Computed values

Q: What does DFT-PBEsol give for Ru2SnSi (P-6m2) (on the lattice of Fe2SnSi)?
A: The mean distance to the nearest neighbour is 2.479 Å and the mean distance from the Ru site to its 10 nearest neighbours is 2.507 Å.

Q: What does DFT-PBE give for a free-standing 2D crystal of SnGaSbTe4?
A: The mean distance to the nearest neighbour is 2.995 Å, the height between the outermost atoms is 10.77 Å, the lattice constant a is 4.284 Å and the mean distance from the Ga site to its 6 nearest neighbours is 2.960 Å.

Q: What does DFT-PBEsol give for cubic CoAl3 (#221) (+2.4% axial strain along [111] at fixed cross-section)?
A: The mean distance to the nearest neighbour is 2.661 Å, the shortest distance from Co to its first shell of neighbours is 2.661 Å and the longest distance from Co to its first shell of neighbours is 2.703 Å.

Q: What does DFT-PBEsol give for orthorhombic FePtNi2 (#25) (+1.5% axial strain along [100] at fixed cross-section)?
A: The mean distance to the nearest neighbour is 2.522 Å, the shortest distance from Fe to its first shell of neighbours is 2.452 Å and the longest distance from Fe to its first shell of neighbours is 2.660 Å.

Q: What does DFT-PBE give for a free-standing 2D crystal of NbOBrI (biaxially strained in plane by -1.5%) (remark: doubtful)?
A: The mean distance to the nearest neighbour is 2.296 Å, the shortest distance from O to its first shell of neighbours is 1.849 Å and the longest distance from O to its first shell of neighbours is 2.026 Å.

Task: estimate the DFT-PBEsol result for rhombohedral AlNb3 (#166) (lattice fixed to that of AlMo3).
Answer: mean distance to the nearest neighbour 2.695 Å and mean distance from the Nb site to its 8 nearest neighbours 2.697 Å

Q: What does DFT-PBE give for orthorhombic Pt2GeSi (#26) (+0.75% [100]/[001] shear strain)?
A: The mean distance to the nearest neighbour is 2.449 Å, the shortest distance from Si to its first shell of neighbours is 2.406 Å and the longest distance from Si to its first shell of neighbours is 3.001 Å.

Q: What does rVV10 give for WMoTe4 (Pm) (+1.5% shear strain between [010] and [001])?
A: The mean distance to the nearest neighbour is 2.784 Å, the shortest distance from Mo to its first shell of neighbours is 2.739 Å and the longest distance from Mo to its first shell of neighbours is 2.907 Å.

Task: estimate the DFT-PBEsol result for a free-standing 2D crystal of TiSSe (lattice fixed to that of HfSSe).
Answer: mean distance to the nearest neighbour 2.458 Å, height between the outermost atoms 2.943 Å and mean distance from the Ti site to its 6 nearest neighbours 2.520 Å

Q: What does DFT-r2SCAN give for Nb2CAs MAX phase (+1.5% (0001) biaxial strain, out-of-plane dimension fixed)?
A: The mean distance to the nearest neighbour is 2.365 Å, the shortest distance from As to its first shell of neighbours is 2.699 Å and the longest distance from As to its first shell of neighbours is 2.699 Å.

Task: estimate the DFT (LDA) result for tetragonal Ti2Nb2CN3 (#139) (+3.6% [110]/[001] shear strain).
Answer: mean distance to the nearest neighbour 2.132 Å, shortest distance from Nb to its first shell of neighbours 2.144 Å and longest distance from Nb to its first shell of neighbours 2.152 Å

Task: estimate the DFT-PBE result for hexagonal Ta2Nb2CN3 (#187) (+1.6% (0001) biaxial strain, out-of-plane dimension fixed).
Answer: mean distance to the nearest neighbour 2.230 Å, shortest distance from Ta to its first shell of neighbours 2.203 Å and longest distance from Ta to its first shell of neighbours 2.299 Å